Simulation summary

At the ωB97X-D3(BJ) level, the gas-phase WH3Cl2 + AlH3 ligand-exchange product complex before dissociation into WH4Cl and AlH2Cl (spin multiplicity 2) shows an Al–Cl separation for the bond created by the reaction of 2.11 Å and a Mayer bond order of the Al–Cl bond formed in the reaction of 1.15.